DFT results

Crystal  System  Method  E_strain [meV atom⁻¹]  Average in-plane stress (tensile positive) [N/m]
ZrAsBr  sheet, +1% biaxial strain in its plane  GGA-PBE  1.424  0.594